DFT results

According to r²SCAN, Y2RuPdGa4 [Amm2] has a ρ × λ (worst axis) of 20.4 ×10⁻¹⁶ Ω m².
According to r²SCAN, Hf1 Ir6 Ru1 [P4/mmm] has a ρ × λ (worst axis) of 8.17 ×10⁻¹⁶ Ω m².
According to r²SCAN, Ca2 Mg1 N1 Sn1 [P4/mmm] has a ρ × λ (worst axis) of 44.9 ×10⁻¹⁶ Ω m².
According to r²SCAN, Pd1 Ru4 Ti5 [P4/mmm] has a ρ × λ (worst axis) of 18.4 ×10⁻¹⁶ Ω m².
According to r²SCAN, Ca1 Pd2 Sr2 [P4/mbm] has a ρ × λ (worst axis) of 73.4 ×10⁻¹⁶ Ω m².
According to r²SCAN, Au1 Mg3 Sn1 [Pmma] has a ρ × λ (worst axis) of 18.9 ×10⁻¹⁶ Ω m².
At the r²SCAN level, Ti1 Zr2 [Pnma] shows a ρ × λ (worst axis) of 26.8 ×10⁻¹⁶ Ω m².
According to r²SCAN, P1 Sc1 Zr1 [P-62m] has a ρ × λ (worst axis) of 48.4 ×10⁻¹⁶ Ω m².
According to r²SCAN, La1 Mn1 Zn11 [C2/m] has a ρ × λ (worst axis) of 32.8 ×10⁻¹⁶ Ω m².
According to r²SCAN, ThRhSn [P-62m] has a ρ × λ (worst axis) of 82.3 ×10⁻¹⁶ Ω m².
According to r²SCAN, Gd1 Mg3 Tl2 Y2 Zn1 [Amm2] has a ρ × λ (worst axis) of 101 ×10⁻¹⁶ Ω m².
At the r²SCAN level, Nb14FePt [P4/mmm] shows a ρ × λ (worst axis) of 9.04 ×10⁻¹⁶ Ω m² and a current spin polarisation P of -14 %.
At the r²SCAN level, SrCaRh2Zn [Imm2] shows a ρ × λ (worst axis) of 29.8 ×10⁻¹⁶ Ω m².
At the r²SCAN level, Cr5 Se4 Te4 [C2/m] shows a ρ × λ (worst axis) of 48.2 ×10⁻¹⁶ Ω m² and a current spin polarisation P of 41 %.
According to r²SCAN, Al1 Rh1 Ti2 [I4/mmm] has a ρ × λ (worst axis) of 48.3 ×10⁻¹⁶ Ω m².
According to r²SCAN, Ag3 Pt1 Ti8 [P4/mmm] has a ρ × λ (worst axis) of 27.0 ×10⁻¹⁶ Ω m².
According to r²SCAN, Y1 Zn3 Zr1 [Cmcm] has a ρ × λ (worst axis) of 38.8 ×10⁻¹⁶ Ω m².
At the r²SCAN level, Os2 Si2 Tb1 [I4/mmm] shows a ρ × λ (worst axis) of 14.5 ×10⁻¹⁶ Ω m².
At the r²SCAN level, La2Au4AlSi3 [P-4m2] shows a ρ × λ (worst axis) of 29.3 ×10⁻¹⁶ Ω m².
According to r²SCAN, Ag1 Ge2 Pd7 [I4/mmm] has a ρ × λ (worst axis) of 17.2 ×10⁻¹⁶ Ω m².
According to r²SCAN, Au2 Eu1 [Imma] has a ρ × λ (worst axis) of 26.8 ×10⁻¹⁶ Ω m² and a current spin polarisation P of -23 %.
At the r2SCAN+rVV10 level, Na3CrV2Te6 [C2/m] shows a ρ × λ (worst axis) of 361 ×10⁻¹⁶ Ω m² and a current spin polarisation P of -8 %.
According to r²SCAN, Au1 Hf2 Rh5 [Pbam] has a ρ × λ (worst axis) of 12.9 ×10⁻¹⁶ Ω m².
At the r²SCAN level, Dy3 S7 Sc2 [C2/m] shows a ρ × λ (worst axis) of 457 ×10⁻¹⁶ Ω m².
At the r²SCAN level, Al1 Cu4 Pt5 [P4/mmm] shows a ρ × λ (worst axis) of 18.0 ×10⁻¹⁶ Ω m².
According to r²SCAN, MgCuSi [Imm2] has a ρ × λ (worst axis) of 18.2 ×10⁻¹⁶ Ω m².
According to r²SCAN, Ga6 N1 V10 [P-31m] has a ρ × λ (worst axis) of 48.0 ×10⁻¹⁶ Ω m² and a current spin polarisation P of -4 %.
At the r²SCAN level, Au1 La3 Mg3 Pt2 [P-62m] shows a ρ × λ (worst axis) of 23.7 ×10⁻¹⁶ Ω m².
According to r²SCAN, As1 B1 La2 Pd6 [R-3m] has a ρ × λ (worst axis) of 34.2 ×10⁻¹⁶ Ω m².
At the r²SCAN level, S8 Ta5 [P63/mmc] shows a ρ × λ (worst axis) of 73.8 ×10⁻¹⁶ Ω m² and a current spin polarisation P of 7 %.
At the r²SCAN level, La1 Pd5 Sn2 [Immm] shows a ρ × λ (worst axis) of 22.9 ×10⁻¹⁶ Ω m².
At the r²SCAN level, Au1 Ta1 Zr2 [Pmmm] shows a ρ × λ (worst axis) of 13.5 ×10⁻¹⁶ Ω m².